Formula & Symmetry & System & Functional & Remark & Result \\
\hline
Al1 Ga1 O3(0001) slab & R-3 & 13.4 Å film & HSE06@PBE & - & ionization potential 7.87 eV \\
cinnabar-type HgO & - & neutral H interstitial, 24-atom cell & r²SCAN+D3(BJ) & - & largest atomic shift in the host crystal 0.246 Å \\
CsI & Fm-3m & (001) surface, 15.3 Å film & GGA-PBE & - & E_surf 0.07 J/m2 \\
Al8 Cu1 Mo2 Ni1 & P4/mmm & - & GGA-PBEsol & - & lattice parameter along the a axis 6.104 Å; c lattice constant 5.519 Å \\
S1 Te1 Ti1 & - & free-standing 2D crystal & GGA-PBE & doubtful & CBM depth below vacuum 5.03 eV \\
CuCr2Se4 & I41/amd & Al substituting for Cu, 1 in 4 & SevenNet-l3i5 (machine-learned potential) & - & energy of substitution -1.41 eV \\
La1 Lu1 Na2 O4 & I-4m2 & - & GGA-PBE & - & static relative permittivity 29.8 \\
GeSi3O8 & C2 & neutral Cu interstitial, 24-atom cell & GGA-PBEsol & - & net magnetic moment of the simulation cell (spin only) 1 μB; largest atomic spin magnetic moment 0.293 μB \\
In2Si2O7 & C2/m & (110) surface, 15.6 Å film & MACE-MPA-0+D3(BJ) (machine-learned potential) & - & E_surf 1.05 J/m2 \\
ordered W0.5Mo0.5N & P3m1 & - & GGA-PBE & doubtful: it includes the strain energy of another functional's geometry & E_f -0.30 eV atom⁻¹ \\
H2 Mo1 Ti2 W1 & Cm & neutral B interstitial, 24-atom cell, from the pure elements & r2SCAN meta-GGA & doubtful: it includes the strain energy of another functional's geometry & E_f 0.76 eV \\
Ag1 Al5 & C2/m & - & r2SCAN meta-GGA & - & density of states within about 0.2 eV of the Fermi energy 0.327 states/eV per atom \\